Calculated properties

formula  case  functional  remark  adsorption energy (negative if bound) [eV]
SiH$_{2}$Cl$_{2}$ adsorbate on the (110) face of fluorinated rutile GeO$_{2}$, 5.6 terminal F/nm² and 5.6 bridging F/nm²  molecular adsorbate, areal density 0.93 nm⁻²  RPBE-D3//r²SCAN+rVV10  not checked against measurements; depends on the slab's thickness; at best metastable, as a reacted form is lower in r2SCAN+rVV10  -0.30